Computed values

| compound | space group | case | functional | remark | defect formation energy [eV] |
|---|---|---|---|---|---|
| AgCuHgGeSe4 | I-4 | neutral Ag-on-Ge antisite, 32-atom cell, from the pure elements | PET-OMAD-S (machine-learned potential) | - | 1.74 |
| U₂W | I4/mmm | neutral vacant U site, supercell of 27 atoms, under tungsten-rich conditions | r2SCAN | - | 2.48 |
| BaSc2Se4O12 | P-1 | neutral O interstitial, 38-atom cell, from the pure elements | HSE06 | - | 0.05 |
| Zr₅Sn₃C | P6₃/mcm | neutral Sn on the Zr site (8-fold site), 36-atom cell, chemical potentials of the pure elements | HSE06 | doubtful: it includes the strain energy of another functional's geometry | 1.63 |
| Hg₄S₃Se | P3m1 | neutral vacant S site (site 1 of 6), 48-atom cell, chemical potentials of the pure elements | SG4 | doubtful: it includes the strain energy of another functional's geometry | 1.18 |
| Ga5P4Sb | I-4 | neutral Ga vacancy (next to 3 P and 1 Sb), 30-atom cell, from the pure elements | HSE06 | doubtful: it includes the strain energy of another functional's geometry | 4.24 |
| Sn₃GeO₈ | Immm | neutral Ge on the Sn site (site 1 of 2), 24-atom cell, chemical potentials of the pure elements | HSE06 | doubtful: it includes the strain energy of another functional's geometry | 0.60 |
| TaNb2C3 | C2/m | neutral Nb vacancy (site 1 of 3), 36-atom cell, from the pure elements | HSE06 | doubtful: it includes the strain energy of another functional's geometry | 4.68 |